Formula	Space group	Functional	Energy of formation [eV/atom]
VGeP	No. 107	DFT (PBEsol)	-0.45